Simulation summary

CIPS (CuInP2S6) (Cc) was studied in r2SCAN and r2SCAN+rVV10, where its highest LO frequency of the IR-active modes equals 598 cm^-1.
RbV5S8 (Cm) was studied in r2SCAN+U and HSE06, where its highest LO frequency of the IR-active modes equals 406 cm^-1.
Ba3Bi2TeO9 (P-3c1) was studied in r²SCAN, where its highest LO frequency of the IR-active modes equals 667 cm^-1.
CsTbSiS4 (P2_12_12_1) was studied in r2SCAN and r2SCAN+rVV10, where its highest LO frequency of the IR-active modes equals 588 cm^-1.
Within r2SCAN and r2SCAN+rVV10, Sn3F8 (P21/c) is found to have a highest LO frequency of the IR-active modes of 605 cm^-1.
SrPt(PO4)2 (C2/c) was studied in r²SCAN, where its highest LO frequency of the IR-active modes equals 1195 cm^-1.
CsAgCl2 (Cmcm) was studied in r2SCAN and r2SCAN+rVV10, where its highest LO frequency of the IR-active modes equals 224 cm^-1.
Within r2SCAN and r2SCAN+rVV10, Zn5In2Te8 (I-4m2) is found to have a highest LO frequency of the IR-active modes of 215 cm^-1.
Within r²SCAN, Ag2In2GeS6 (Cc) is found to have a highest LO frequency of the IR-active modes of 429 cm^-1.
Within PBEsol+U, Ag3P2O7 (Imma) is found to have a highest LO frequency of the IR-active modes of 1128 cm^-1.
Within r2SCAN and r2SCAN+rVV10, SbAsP2 (Cm) is found to have a highest LO frequency of the IR-active modes of 437 cm^-1.
Sr2Cu2TeSF2 (P4mm) was studied in r²SCAN, where its highest LO frequency of the IR-active modes equals 377 cm^-1.
Within r2SCAN+U and HSE06, FeTiO3 (P1) is found to have a highest LO frequency of the IR-active modes of 777 cm^-1.
TiGeO4 (P2_1/c) was studied in r²SCAN, where its highest LO frequency of the IR-active modes equals 802 cm^-1.
Experiment gives CdS (wurtzite, P63mc) a zone-centre LO phonon of 319 cm⁻¹ (infrared lattice spectra). CdS (P6_3mc) was studied in r2SCAN and r2SCAN+rVV10, where its highest LO frequency of the IR-active modes equals 300 cm^-1.
SiTe2 (Ibam) was studied in r2SCAN and r2SCAN+rVV10, where its highest LO frequency of the IR-active modes equals 391 cm^-1.
Experimentally, SiC (phase not stated) has a zone-centre LO phonon of 970 cm⁻¹ (infrared lattice spectrum). SiC (P3m1) was studied in r²SCAN, where its highest LO frequency of the IR-active modes equals 979 cm^-1.
SrCa5Se6 (C2/m) was studied in r2SCAN and r2SCAN+rVV10, where its highest LO frequency of the IR-active modes equals 264 cm^-1.
KZn2(BO3)Cl2 (R32) was studied in r²SCAN, where its highest LO frequency of the IR-active modes equals 1330 cm^-1.
Na2Cu3Ge4O12 (P-1) was studied in r2SCAN and HSE06, where its highest LO frequency of the IR-active modes equals 916 cm^-1.
CaLa2Cu2O6 (I4/mmm) was studied in r2SCAN and HSE06, where its highest LO frequency of the IR-active modes equals 716 cm^-1.
ScInS2 (R3m) was studied in r²SCAN, where its highest LO frequency of the IR-active modes equals 369 cm^-1.
AuAsOS (P2_1) was studied in r²SCAN, where its highest LO frequency of the IR-active modes equals 818 cm^-1.
Within r²SCAN, MgB12C2 (Imma) is found to have a highest LO frequency of the IR-active modes of 1241 cm^-1.
Within r²SCAN, pyrite-type CdS2 (Pa-3) is found to have a highest LO frequency of the IR-active modes of 240 cm^-1.
Within r²SCAN, GaRhO3 (R-3) is found to have a highest LO frequency of the IR-active modes of 673 cm^-1.
Ca4Nb2O9 (P2_1/c) was studied in r²SCAN, where its highest LO frequency of the IR-active modes equals 802 cm^-1.
Within r2SCAN+U and HSE06, TaNbVO6 (P-31c) is found to have a highest LO frequency of the IR-active modes of 782 cm^-1.
Within r²SCAN, CaAl2O(BO3)2 (R-3c) is found to have a highest LO frequency of the IR-active modes of 1407 cm^-1.
Cr3(PO4)2 (P2_1/c) was studied in r2SCAN+U and PBEsol+U, where its highest LO frequency of the IR-active modes equals 1189 cm^-1.
Ba2YbSbO6 (Fm-3m) was studied in r2SCAN and PBEsol+U, where its highest LO frequency of the IR-active modes equals 698 cm^-1.
rhombohedral Zn3B7O13Cl boracite was studied in r²SCAN, where its highest LO frequency of the IR-active modes equals 1415 cm^-1.